ordered Hf<sub>0.25</sub>Zr<sub>0.25</sub>Ti<sub>0.5</sub>O<sub>2</sub> (#6), -0.75% uniaxial strain along [010] by PET-OMat-S (machine-learned potential) → cell volume per atom 18.9 Å³ per atom
ordered Si<sub>0.5</sub>Ge<sub>0.25</sub>Sn<sub>0.25</sub> (#6), +4.5% biaxial strain in the (010) plane by DFT (r2SCAN) → cell volume per atom 25.9 Å³ per atom
NbMoS4 (P-6m2) by rev-vdW-DF2 → cell volume per atom 18.5 Å³ per atom
Sc<sub>2</sub>InN<sub>3</sub> (#71) by SevenNet-0+D3(BJ) (machine-learned potential) → cell volume per atom 11.6 Å³ per atom